First-principles data

compound  symmetry  system  functional  result  experiment
WHf<sub>3</sub>Si<sub>4</sub>  Pmm2  keeping the WTi<sub>3</sub>Si<sub>4</sub> lattice  PBE  density of states N(E) averaged over approximately E<sub>F</sub> ± 0.2 eV 0.423 states/eV per atom  -
V<sub>2</sub>TaNbO<sub>8</sub>  Pm  FM state  r2SCAN+rVV10  net spin moment 0.31 μB per atom  -
LuAlGeO<sub>5</sub>  Amm2  6 GPa  r2SCAN  unit-cell parameter a 9.679 angstrom; length of lattice vector b 3.816 angstrom; lattice parameter c 9.975 angstrom; ρ 6.393 g/cc; avg. NN distance r<sub>NN</sub> 1.890 angstrom; mean Ge-site bond distance (CN = 6) 1.909 angstrom  -
ferroelectric LiNbO<sub>3</sub>  R3c  -  RPBE  theoretical E<sub>g</sub>^dir 3.470 eV  smallest direct gap = 4.0 eV (single crystal, 298 K, direct transition)
Ni<sub>4</sub>Ti<sub>2</sub>V<sub>2</sub>Ge<sub>7</sub>  I4/mmm  -  PBE  atomic volume 14.0 Å^3/atom  -
Mg2Pb3Se5  I4/mmm  +1.6% uniaxial strain along [100], other dimensions held  PBE  conduction-band effective mass 0.22 m_e  -
HfGe2SiO8  Pm  -  PBE  conduction-band effective mass 0.40 m_e  -
Ta<sub>2</sub>S<sub>5</sub>  Cmmm  -  MACE-MPA-0 (machine-learned potential)  atomic volume 24.8 Å^3/atom  -